Relaxed structures from a DFT study of F at the coincidence interface of Cu(111) with Ta-terminated rock-salt TaN(111)

They can include metastable forms and reference structures, such as a clean host or a free molecule. Learned potentials proposed many of the starting structures, and made any amorphous part.

A slab (Cu91FN27Ta36), relaxed in r2SCAN with the first 31 atoms held:
155
Lattice="8.849 2.1896 0 -6.3207 6.5687 0 0 0 35.55" pbc="T T F"
N 3.069 7.155 13.028
N 7.215 2.768 13.059
N 2.068 4.055 13.083
N 5.17 4.877 13.058
N -0.067 6.263 13.091
N 1.239 1.227 13.166
N 4.241 1.917 13.184
N -0.879 3.367 13.219
N -2.952 5.534 13.167
Ta 1.726 5.855 14.301
Ta -3.363 7.284 14.332
Ta 0.859 2.966 14.448
Ta 3.802 3.659 14.387
Ta -1.238 5.134 14.439
Ta 4.595 6.515 14.43
Ta -0.328 8.025 14.405
Ta 2.549 8.716 14.428
Ta 6.714 4.328 14.551
Cu 2.815 2.217 16.544
Cu 1.881 4.418 16.527
Cu 0.386 6.465 16.525
Cu 2.893 6.743 16.546
Cu 5.226 2.514 16.648
Cu 4.375 4.782 16.629
Cu -4.516 6.466 16.57
Cu -1.986 6.762 16.557
Cu 0.352 1.827 16.685
Cu 7.64 2.165 16.657
Cu -0.539 4.129 16.67
Cu -2.955 4.54 16.66
Cu -2.065 2.259 17.023
F 7.273 2.763 5.412
Ta -1.903 2.536 6.442
Ta 0.366 0.178 6.455
Ta -4.023 4.553 6.507
Ta 3.119 0.902 6.614
Ta -1.078 5.259 6.612
Ta 5.93 1.482 6.703
Ta 1.024 3.082 6.657
Ta 3.935 3.796 6.733
Ta 1.86 5.977 6.763
N 5.796 3.398 7.66
N 1.511 7.859 7.671
N -0.304 1.816 7.821
N -2.389 4.003 7.877
N 3.697 5.617 7.879
N -4.494 6.197 7.878
N 2.572 2.418 8.01
N 0.399 4.625 8.022
N -1.641 6.84 8.011
Ta 2.295 4.304 8.994
Ta 4.453 2.157 9.102
Ta 0.235 6.516 9.057
Ta 7.258 2.76 9.16
Ta 5.243 4.884 9.194
Ta 2.989 7.195 9.184
Ta 1.237 1.202 9.279
Ta -0.848 3.372 9.305
Ta -2.916 5.609 9.282
N 3.123 0.902 10.27
N 1.048 3.073 10.34
N -1.076 5.282 10.339
N 3.79 3.742 10.494
N 1.754 5.853 10.532
N -0.345 8.005 10.522
N 4.602 6.516 10.587
N 6.737 4.311 10.709
N 2.491 8.739 10.693
Ta -2.382 3.997 11.743
Ta -4.471 6.203 11.716
Ta -0.281 1.842 11.766
Ta 2.547 2.354 11.773
Ta 5.424 3.091 11.821
Ta 0.36 4.545 11.779
Ta -1.759 6.795 11.779
Ta 3.386 5.324 11.925
Ta 1.24 7.533 11.92
Cu 1.717 5.877 18.648
Cu 1.74 1.471 18.729
Cu 4.214 1.508 18.72
Cu 3.031 3.708 18.652
Cu -0.813 5.836 18.662
Cu -3.315 5.914 18.729
Cu 4.267 5.977 18.725
Cu 0.358 8.035 18.74
Cu 2.94 8.102 18.666
Cu 0.535 3.622 18.752
Cu -0.81 1.454 18.88
Cu -2.034 3.73 18.881
Cu 5.47 3.712 18.863
Cu 2.981 5.149 20.749
Cu 0.477 0.76 20.834
Cu 2.984 0.77 20.819
Cu 4.227 2.948 20.827
Cu 1.742 2.952 20.802
Cu 0.456 5.149 20.76
Cu -4.607 5.168 20.791
Cu -2.074 5.176 20.839
Cu -0.826 7.324 20.798
Cu 1.717 7.336 20.756
Cu 6.763 2.941 20.858
Cu -0.789 2.961 20.862
Cu 5.499 5.166 20.854
Cu 1.714 4.417 22.846
Cu 0.454 6.605 22.847
Cu 2.98 6.599 22.841
Cu -2.076 2.224 22.899
Cu 0.46 2.221 22.89
Cu 2.976 2.221 22.89
Cu 5.501 2.22 22.887
Cu 8.043 2.215 22.876
Cu -3.342 4.421 22.887
Cu -0.808 4.424 22.882
Cu 4.233 4.413 22.875
Cu -4.599 6.599 22.888
Cu -2.077 6.611 22.893
Cu -0.814 1.492 24.947
Cu -2.078 3.689 24.947
Cu 0.451 3.687 24.935
Cu 2.971 3.688 24.936
Cu 5.501 3.687 24.945
Cu -0.81 5.88 24.938
Cu 1.713 5.876 24.918
Cu 4.239 5.876 24.933
Cu 0.449 8.064 24.934
Cu 2.979 8.058 24.936
Cu 1.713 1.493 24.952
Cu 4.24 1.499 24.954
Cu -3.341 5.876 24.953
Cu 0.447 0.755 27.001
Cu 2.975 0.76 27.009
Cu -0.816 2.949 26.997
Cu 1.709 2.95 26.999
Cu 6.765 2.95 26.997
Cu 4.234 2.952 27.002
Cu -4.61 5.138 27
Cu -2.078 5.141 27.002
Cu 0.449 5.14 26.991
Cu 2.972 5.141 26.991
Cu 5.502 5.141 26.997
Cu -0.816 7.33 27
Cu 1.71 7.327 26.991
Cu -2.083 2.219 29.038
Cu 0.446 2.216 29.04
Cu 2.973 2.218 29.045
Cu 5.502 2.22 29.04
Cu 8.03 2.217 29.038
Cu -3.345 4.408 29.041
Cu -0.816 4.407 29.039
Cu 1.71 4.408 29.037
Cu 4.238 4.409 29.039
Cu -4.61 6.596 29.045
Cu -2.08 6.598 29.045
Cu 0.448 6.597 29.037
Cu 2.974 6.596 29.037

A slab (Cu91FN27Ta36), relaxed in r2SCAN with the first 31 atoms held:
155
Lattice="8.849 2.1896 0 -6.3207 6.5687 0 0 0 35.55" pbc="T T F"
N 3.069 7.155 13.028
N 7.215 2.768 13.059
N 2.068 4.055 13.083
N 5.17 4.877 13.058
N -0.067 6.263 13.091
N 1.239 1.227 13.166
N 4.241 1.917 13.184
N -0.879 3.367 13.219
N -2.952 5.534 13.167
Ta 1.726 5.855 14.301
Ta -3.363 7.284 14.332
Ta 0.859 2.966 14.448
Ta 3.802 3.659 14.387
Ta -1.238 5.134 14.439
Ta 4.595 6.515 14.43
Ta -0.328 8.025 14.405
Ta 2.549 8.716 14.428
Ta 6.714 4.328 14.551
Cu 2.815 2.217 16.544
Cu 1.881 4.418 16.527
Cu 0.386 6.465 16.525
Cu 2.893 6.743 16.546
Cu 5.226 2.514 16.648
Cu 4.375 4.782 16.629
Cu -4.516 6.466 16.57
Cu -1.986 6.762 16.557
Cu 0.352 1.827 16.685
Cu 7.64 2.165 16.657
Cu -0.539 4.129 16.67
Cu -2.955 4.54 16.66
Cu -2.065 2.259 17.023
F -1.983 2.279 4.305
Ta -1.841 2.425 6.147
Ta 0.284 0.197 6.505
Ta -3.984 4.626 6.506
Ta 3.17 0.919 6.616
Ta 1.043 3.109 6.649
Ta -1.044 5.276 6.648
Ta 3.947 3.808 6.749
Ta 6.081 1.583 6.752
Ta 1.903 6.025 6.754
N 5.833 3.482 7.616
N -0.266 1.842 7.849
N 3.715 5.618 7.817
N 1.562 7.852 7.809
N -2.363 4.023 7.853
N -4.468 6.22 7.871
N 2.565 2.429 8.01
N 0.426 4.605 8.043
N -1.661 6.825 8.009
Ta 4.461 2.158 9.037
Ta 2.324 4.324 9.027
Ta 0.224 6.509 9.031
Ta 7.251 2.833 9.172
Ta 5.244 4.92 9.172
Ta 3.067 7.15 9.204
Ta 1.292 1.205 9.29
Ta -0.852 3.377 9.276
Ta -2.936 5.608 9.295
N 3.174 0.929 10.281
N 1.05 3.072 10.332
N -1.079 5.284 10.331
N 3.832 3.708 10.506
N 1.745 5.872 10.533
N -0.346 8.038 10.51
N 4.628 6.505 10.645
N 6.725 4.337 10.712
N 2.485 8.731 10.654
Ta -4.475 6.212 11.719
Ta -0.27 1.838 11.762
Ta 2.538 2.359 11.775
Ta -2.366 4.01 11.758
Ta 0.361 4.54 11.775
Ta -1.743 6.792 11.776
Ta 5.439 3.104 11.87
Ta 3.379 5.326 11.917
Ta 1.249 7.529 11.921
Cu 1.718 5.876 18.648
Cu 1.74 1.47 18.729
Cu 4.215 1.508 18.721
Cu 3.031 3.707 18.653
Cu -0.813 5.835 18.663
Cu -3.315 5.913 18.729
Cu 4.268 5.976 18.726
Cu 0.359 8.034 18.74
Cu 2.941 8.101 18.667
Cu 0.535 3.621 18.752
Cu -0.81 1.454 18.881
Cu -2.034 3.728 18.882
Cu 5.47 3.711 18.863
Cu 2.982 5.148 20.75
Cu 0.478 0.759 20.835
Cu 2.985 0.769 20.819
Cu 4.228 2.947 20.828
Cu 1.742 2.951 20.802
Cu 0.456 5.148 20.761
Cu -4.606 5.166 20.792
Cu -2.074 5.175 20.84
Cu -0.826 7.323 20.798
Cu 1.718 7.335 20.756
Cu 6.764 2.94 20.859
Cu -0.789 2.96 20.863
Cu 5.5 5.164 20.855
Cu 1.715 4.415 22.846
Cu 0.455 6.604 22.847
Cu 2.98 6.597 22.842
Cu -2.076 2.222 22.9
Cu 0.46 2.22 22.891
Cu 2.977 2.22 22.891
Cu 5.502 2.218 22.888
Cu 8.044 2.213 22.877
Cu -3.342 4.42 22.888
Cu -0.807 4.423 22.883
Cu 4.234 4.412 22.876
Cu -4.598 6.597 22.889
Cu -2.076 6.61 22.894
Cu -0.813 1.49 24.947
Cu -2.077 3.687 24.947
Cu 0.451 3.685 24.936
Cu 2.972 3.686 24.937
Cu 5.501 3.685 24.946
Cu -0.81 5.878 24.939
Cu 1.714 5.874 24.919
Cu 4.24 5.874 24.934
Cu 0.45 8.062 24.935
Cu 2.98 8.056 24.936
Cu 1.714 1.491 24.953
Cu 4.24 1.497 24.955
Cu -3.34 5.874 24.954
Cu 0.448 0.753 27.001
Cu 2.976 0.757 27.009
Cu -0.816 2.946 26.998
Cu 1.709 2.947 27
Cu 4.235 2.95 27.002
Cu 6.766 2.947 26.998
Cu -4.609 5.135 27
Cu -2.077 5.139 27.003
Cu 0.449 5.138 26.992
Cu 2.973 5.138 26.992
Cu 5.502 5.139 26.998
Cu -0.815 7.328 27.001
Cu 1.711 7.325 26.992
Cu -2.082 2.216 29.039
Cu 0.446 2.214 29.041
Cu 2.974 2.216 29.046
Cu 5.503 2.217 29.041
Cu 8.031 2.214 29.039
Cu -3.344 4.405 29.042
Cu -0.815 4.405 29.04
Cu 1.711 4.405 29.038
Cu 4.238 4.407 29.04
Cu -4.61 6.593 29.046
Cu -2.079 6.595 29.046
Cu 0.449 6.594 29.038
Cu 2.975 6.594 29.038

A slab (Cu91FN27Ta36), relaxed in r2SCAN with the first 31 atoms held:
155
Lattice="8.849 2.1896 0 -6.3207 6.5687 0 0 0 35.55" pbc="T T F"
N 3.069 7.155 13.028
N 7.215 2.768 13.059
N 2.068 4.055 13.083
N 5.17 4.877 13.058
N -0.067 6.263 13.091
N 1.239 1.227 13.166
N 4.241 1.917 13.184
N -0.879 3.367 13.219
N -2.952 5.534 13.167
Ta 1.726 5.855 14.301
Ta -3.363 7.284 14.332
Ta 0.859 2.966 14.448
Ta 3.802 3.659 14.387
Ta -1.238 5.134 14.439
Ta 4.595 6.515 14.43
Ta -0.328 8.025 14.405
Ta 2.549 8.716 14.428
Ta 6.714 4.328 14.551
Cu 2.815 2.217 16.544
Cu 1.881 4.418 16.527
Cu 0.386 6.465 16.525
Cu 2.893 6.743 16.546
Cu 5.226 2.514 16.648
Cu 4.375 4.782 16.629
Cu -4.516 6.466 16.57
Cu -1.986 6.762 16.557
Cu 0.352 1.827 16.685
Cu 7.64 2.165 16.657
Cu -0.539 4.129 16.67
Cu -2.955 4.54 16.66
Cu -2.065 2.259 17.023
Ta -1.976 2.306 6.519
Ta 0.161 0.091 6.571
Ta 3.091 0.851 6.598
Ta 5.978 1.529 6.603
Ta 0.986 3.019 6.598
Ta 3.881 3.717 6.606
Ta -4.103 4.516 6.572
Ta -1.146 5.231 6.6
Ta 1.821 5.955 6.773
N -0.334 1.805 7.84
N 5.629 3.291 7.779
N -2.412 3.964 7.848
N 0.335 4.528 7.948
N 3.698 5.433 7.874
N -4.491 6.203 7.868
N 1.371 7.848 7.86
N 2.626 2.464 7.967
N -1.633 6.894 7.968
Ta 2.204 4.313 8.975
Ta 0.2 6.404 8.979
Ta 3.04 7.129 9.13
Ta 1.233 1.212 9.248
Ta 4.442 2.146 9.249
Ta 7.232 2.854 9.249
Ta -0.885 3.349 9.289
Ta 5.263 4.902 9.251
Ta -2.938 5.56 9.259
N 3.081 0.85 10.248
N 1.026 3.058 10.325
N -1.097 5.264 10.323
N 3.732 3.793 10.463
N 1.741 5.875 10.494
N -0.268 7.944 10.478
N 4.6 6.542 10.604
N 2.52 8.705 10.614
N 6.735 4.345 10.803
Ta 5.39 3.071 11.746
Ta -4.461 6.225 11.73
Ta -0.268 1.83 11.765
Ta 2.562 2.366 11.756
Ta -2.376 4.015 11.763
Ta 0.362 4.545 11.764
Ta -1.742 6.815 11.755
Ta 3.385 5.316 11.921
Ta 1.242 7.537 11.934
Cu 1.717 5.874 18.647
Cu 1.739 1.469 18.729
Cu 4.213 1.507 18.72
Cu 3.029 3.706 18.651
Cu -0.814 5.834 18.662
Cu -3.315 5.912 18.728
Cu 4.267 5.975 18.725
Cu 0.357 8.033 18.739
Cu 2.94 8.099 18.665
Cu 0.533 3.619 18.753
Cu -0.811 1.45 18.878
Cu -2.035 3.728 18.881
Cu 5.468 3.709 18.862
Cu 2.98 5.146 20.748
Cu 0.476 0.756 20.833
Cu 2.983 0.768 20.818
Cu 1.74 2.949 20.801
Cu 4.224 2.947 20.829
Cu 0.454 5.146 20.759
Cu -4.606 5.164 20.792
Cu -2.076 5.173 20.839
Cu -0.828 7.321 20.796
Cu 1.715 7.333 20.754
Cu 6.761 2.938 20.857
Cu -0.794 2.955 20.863
Cu 5.498 5.162 20.854
Cu 1.713 4.414 22.844
Cu 0.452 6.602 22.843
Cu 2.979 6.597 22.836
Cu -2.081 2.219 22.904
Cu 0.458 2.217 22.889
Cu 2.973 2.217 22.89
Cu 5.497 2.216 22.884
Cu 8.041 2.212 22.875
Cu -3.341 4.416 22.892
Cu -0.809 4.419 22.879
Cu 4.232 4.414 22.88
Cu -4.601 6.596 22.887
Cu -2.079 6.607 22.892
Cu -0.812 1.487 24.946
Cu 0.453 3.679 24.934
Cu 2.967 3.68 24.935
Cu 5.489 3.676 24.95
Cu -0.814 5.875 24.93
Cu 1.713 5.87 24.91
Cu 4.237 5.882 24.939
Cu 0.446 8.06 24.927
Cu 2.978 8.057 24.935
Cu 1.711 1.488 24.957
Cu 4.233 1.493 24.954
Cu -2.07 3.679 24.952
Cu -3.345 5.874 24.952
Cu 0.452 0.753 27.021
Cu 2.966 0.759 27.029
Cu -0.804 2.935 27.018
Cu 1.705 2.936 27.019
Cu 4.217 2.938 27.023
Cu 6.763 2.947 26.98
Cu -2.083 5.136 26.985
Cu 0.443 5.135 26.976
Cu 2.972 5.133 26.973
Cu 5.499 5.137 26.978
Cu -4.612 5.151 27.021
Cu -0.817 7.328 26.985
Cu 1.709 7.319 26.976
Cu -2.104 2.212 29.025
Cu 5.511 2.214 29.031
Cu 7.994 2.191 29.005
Cu -3.337 4.388 29.029
Cu -0.825 4.414 29.03
Cu 1.706 4.441 29.006
Cu 4.242 4.421 29.027
Cu -2.048 6.574 29.014
Cu 0.445 6.591 29.029
Cu 2.965 6.58 29.027
Cu 0.378 2.248 29.084
Cu 3.033 2.252 29.09
Cu -4.612 6.517 29.089
F 1.703 1.479 30.454

A slab (Cu91FN27Ta36), relaxed in r2SCAN with the first 31 atoms held:
155
Lattice="8.849 2.1896 0 -6.3207 6.5687 0 0 0 35.55" pbc="T T F"
N 3.069 7.155 13.028
N 7.215 2.768 13.059
N 2.068 4.055 13.083
N 5.17 4.877 13.058
N -0.067 6.263 13.091
N 1.239 1.227 13.166
N 4.241 1.917 13.184
N -0.879 3.367 13.219
N -2.952 5.534 13.167
Ta 1.726 5.855 14.301
Ta -3.363 7.284 14.332
Ta 0.859 2.966 14.448
Ta 3.802 3.659 14.387
Ta -1.238 5.134 14.439
Ta 4.595 6.515 14.43
Ta -0.328 8.025 14.405
Ta 2.549 8.716 14.428
Ta 6.714 4.328 14.551
Cu 2.815 2.217 16.544
Cu 1.881 4.418 16.527
Cu 0.386 6.465 16.525
Cu 2.893 6.743 16.546
Cu 5.226 2.514 16.648
Cu 4.375 4.782 16.629
Cu -4.516 6.466 16.57
Cu -1.986 6.762 16.557
Cu 0.352 1.827 16.685
Cu 7.64 2.165 16.657
Cu -0.539 4.129 16.67
Cu -2.955 4.54 16.66
Cu -2.065 2.259 17.023
Ta -1.976 2.305 6.52
Ta 0.161 0.091 6.57
Ta 3.092 0.852 6.599
Ta 5.98 1.529 6.604
Ta 0.987 3.02 6.599
Ta 3.882 3.718 6.605
Ta -4.102 4.517 6.571
Ta -1.146 5.231 6.599
Ta 1.822 5.955 6.773
N -0.333 1.806 7.839
N 5.63 3.292 7.78
N -2.411 3.965 7.848
N 0.336 4.528 7.948
N 3.698 5.434 7.873
N -4.491 6.204 7.867
N 1.373 7.848 7.862
N 2.627 2.465 7.967
N -1.632 6.894 7.968
Ta 2.205 4.313 8.974
Ta 0.2 6.404 8.978
Ta 3.042 7.13 9.131
Ta 1.234 1.212 9.247
Ta 4.442 2.146 9.249
Ta 7.234 2.854 9.249
Ta -0.885 3.349 9.289
Ta 5.263 4.904 9.251
Ta -2.938 5.56 9.259
N 3.081 0.85 10.248
N 1.026 3.058 10.324
N -1.097 5.264 10.323
N 3.733 3.794 10.463
N 1.741 5.875 10.494
N -0.268 7.944 10.477
N 4.601 6.543 10.605
N 2.52 8.705 10.615
N 6.735 4.345 10.802
Ta 5.39 3.071 11.747
Ta -4.461 6.225 11.73
Ta -0.267 1.831 11.766
Ta 2.562 2.366 11.755
Ta -2.376 4.015 11.763
Ta 0.363 4.545 11.764
Ta -1.741 6.815 11.755
Ta 3.385 5.316 11.921
Ta 1.241 7.538 11.934
Cu 1.717 5.871 18.647
Cu 1.74 1.466 18.729
Cu 4.214 1.504 18.72
Cu 3.03 3.702 18.651
Cu -0.814 5.832 18.663
Cu -3.315 5.909 18.727
Cu 4.267 5.971 18.727
Cu 0.358 8.029 18.74
Cu 2.94 8.096 18.666
Cu 0.534 3.617 18.751
Cu -0.81 1.449 18.88
Cu -2.034 3.725 18.882
Cu 5.469 3.706 18.863
Cu 2.98 5.138 20.749
Cu 0.475 0.751 20.834
Cu 2.983 0.761 20.818
Cu 1.738 2.944 20.803
Cu 4.224 2.939 20.829
Cu 0.455 5.141 20.761
Cu -4.608 5.159 20.79
Cu -2.077 5.168 20.839
Cu -0.828 7.316 20.798
Cu 1.716 7.326 20.757
Cu 6.762 2.932 20.857
Cu -0.791 2.953 20.863
Cu 5.499 5.157 20.856
Cu 0.452 6.595 22.848
Cu 2.98 6.586 22.84
Cu -2.078 2.212 22.902
Cu 0.456 2.209 22.892
Cu 2.972 2.209 22.89
Cu 5.5 2.21 22.889
Cu 8.04 2.203 22.877
Cu -3.344 4.41 22.886
Cu -0.81 4.416 22.882
Cu 1.712 4.405 22.853
Cu 4.232 4.401 22.877
Cu -4.602 6.587 22.886
Cu -2.079 6.601 22.891
Cu -2.079 3.673 24.945
Cu 0.441 3.671 24.935
Cu 2.974 3.668 24.936
Cu -3.343 5.862 24.946
Cu -0.814 5.873 24.94
Cu 1.713 5.868 24.918
Cu 4.244 5.859 24.935
Cu 2.975 8.043 24.933
Cu 0.446 8.052 24.942
Cu -0.818 1.474 24.953
Cu 1.705 1.473 24.953
Cu 4.238 1.486 24.953
Cu 5.502 3.672 24.952
Cu 0.433 0.734 27.018
Cu 2.968 0.742 26.995
Cu -0.831 2.926 27.011
Cu 1.708 2.934 26.98
Cu 4.244 2.93 27.017
Cu 6.763 2.933 27.028
Cu -4.608 5.119 26.986
Cu -2.08 5.13 26.988
Cu 0.446 5.123 26.972
Cu 2.969 5.126 26.972
Cu 5.51 5.117 27.015
Cu -0.818 7.327 27.017
Cu 1.707 7.325 27.006
Cu 0.474 2.219 29.015
Cu 2.96 2.198 29.034
Cu -3.351 4.405 29.031
Cu -0.817 4.402 29.028
Cu 1.707 4.391 29.023
Cu 4.202 4.411 29.015
Cu 0.445 6.543 29.013
Cu -4.601 6.574 29.035
Cu -2.094 6.572 29.034
Cu 2.979 6.572 29.027
Cu 5.45 2.176 29.091
Cu 8.074 2.171 29.087
Cu -2.085 2.257 29.088
F 6.768 2.93 30.493

A slab (Cu91FN27Ta36), relaxed in r2SCAN with the first 31 atoms held:
155
Lattice="8.849 2.1896 0 -6.3207 6.5687 0 0 0 35.55" pbc="T T F"
N 3.069 7.155 13.028
N 7.215 2.768 13.059
N 2.068 4.055 13.083
N 5.17 4.877 13.058
N -0.067 6.263 13.091
N 1.239 1.227 13.166
N 4.241 1.917 13.184
N -0.879 3.367 13.219
N -2.952 5.534 13.167
Ta 1.726 5.855 14.301
Ta -3.363 7.284 14.332
Ta 0.859 2.966 14.448
Ta 3.802 3.659 14.387
Ta -1.238 5.134 14.439
Ta 4.595 6.515 14.43
Ta -0.328 8.025 14.405
Ta 2.549 8.716 14.428
Ta 6.714 4.328 14.551
Cu 2.815 2.217 16.544
Cu 1.881 4.418 16.527
Cu 0.386 6.465 16.525
Cu 2.893 6.743 16.546
Cu 5.226 2.514 16.648
Cu 4.375 4.782 16.629
Cu -4.516 6.466 16.57
Cu -1.986 6.762 16.557
Cu 0.352 1.827 16.685
Cu 7.64 2.165 16.657
Cu -0.539 4.129 16.67
Cu -2.955 4.54 16.66
Cu -2.065 2.259 17.023
F 3.076 7.156 5.424
Ta 0.234 0.354 6.444
Ta -3.827 4.575 6.441
Ta -1.881 2.385 6.49
Ta 1.054 3.079 6.615
Ta -1.073 5.288 6.613
Ta 3.158 0.907 6.662
Ta 6.072 1.622 6.741
Ta 3.984 3.796 6.74
Ta 1.743 5.872 6.753
N 3.668 5.667 7.672
N 1.609 7.803 7.672
N 5.81 3.459 7.833
N -4.494 6.196 7.832
N -0.269 1.839 7.875
N -2.366 4.019 7.875
N 2.531 2.452 8.021
N 0.464 4.64 8.027
N -1.643 6.787 8.019
Ta 4.434 2.129 8.994
Ta 2.351 4.335 9.062
Ta 0.234 6.536 9.065
Ta 7.342 2.726 9.183
Ta 5.136 5.016 9.181
Ta 3.05 7.129 9.167
Ta 1.267 1.192 9.293
Ta -0.808 3.423 9.308
Ta -2.953 5.58 9.296
N 3.158 0.912 10.274
N 1.066 3.079 10.34
N -1.073 5.301 10.341
N 5.95 1.504 10.506
N 3.867 3.679 10.502
N 6.699 4.312 10.6
N 1.726 5.855 10.551
N 4.602 6.545 10.693
N 2.523 8.703 10.697
Ta -0.294 1.831 11.742
Ta -2.374 3.984 11.739
Ta -4.461 6.227 11.738
Ta 2.538 2.353 11.776
Ta 0.359 4.538 11.794
Ta -1.748 6.795 11.777
Ta 5.448 3.11 11.89
Ta 3.364 5.333 11.903
Ta 1.257 7.512 11.908
Cu 1.719 5.89 18.648
Cu 1.74 1.484 18.73
Cu 4.215 1.52 18.721
Cu 3.031 3.72 18.654
Cu -0.811 5.848 18.664
Cu -3.313 5.926 18.727
Cu 4.269 5.99 18.722
Cu 0.359 8.049 18.743
Cu 2.941 8.115 18.665
Cu 0.536 3.636 18.754
Cu -0.808 1.469 18.884
Cu -2.032 3.741 18.879
Cu 5.469 3.724 18.864
Cu 2.984 5.169 20.749
Cu 0.479 0.78 20.837
Cu 2.986 0.789 20.819
Cu 1.744 2.972 20.803
Cu 4.229 2.967 20.83
Cu -4.605 5.187 20.79
Cu -2.072 5.195 20.837
Cu 0.458 5.17 20.762
Cu -0.825 7.344 20.8
Cu 1.719 7.356 20.757
Cu -0.787 2.982 20.863
Cu 6.765 2.961 20.861
Cu 5.501 5.185 20.853
Cu 1.717 4.442 22.847
Cu 0.457 6.63 22.848
Cu 2.982 6.624 22.841
Cu -2.074 2.249 22.9
Cu 0.462 2.246 22.892
Cu 2.978 2.245 22.891
Cu 5.503 2.244 22.89
Cu 8.046 2.24 22.878
Cu -3.34 4.446 22.887
Cu -0.806 4.449 22.883
Cu 4.236 4.438 22.876
Cu -4.596 6.623 22.889
Cu -2.074 6.636 22.894
Cu -0.811 1.519 24.948
Cu -2.075 3.716 24.948
Cu 0.454 3.715 24.936
Cu 2.974 3.715 24.937
Cu 5.503 3.714 24.947
Cu -0.807 5.908 24.939
Cu 1.717 5.903 24.919
Cu 4.242 5.904 24.934
Cu 0.452 8.091 24.937
Cu 2.982 8.085 24.937
Cu 1.716 1.52 24.953
Cu 4.242 1.526 24.956
Cu -3.337 5.904 24.954
Cu 0.45 0.784 27.002
Cu 2.978 0.789 27.01
Cu -0.813 2.978 26.998
Cu 1.712 2.979 27
Cu 4.237 2.981 27.003
Cu 6.768 2.979 26.999
Cu -4.606 5.167 27.001
Cu -2.074 5.17 27.003
Cu 0.452 5.17 26.992
Cu 2.976 5.17 26.992
Cu 5.505 5.171 26.998
Cu -0.813 7.359 27.002
Cu 1.713 7.356 26.993
Cu -2.079 2.249 29.039
Cu 0.449 2.247 29.041
Cu 2.976 2.248 29.046
Cu 5.505 2.249 29.042
Cu 8.033 2.247 29.039
Cu -3.341 4.438 29.042
Cu -0.812 4.438 29.04
Cu 1.714 4.438 29.038
Cu 4.241 4.439 29.041
Cu -4.607 6.626 29.047
Cu -2.077 6.628 29.046
Cu 0.451 6.627 29.038
Cu 2.977 6.626 29.038
